Tl2ZrCl6 (Fm-3m): calculated and measured properties

Density
- measured: 4.65 g/cm³
- calculated, DFT-PBE: 4.34 g/cm³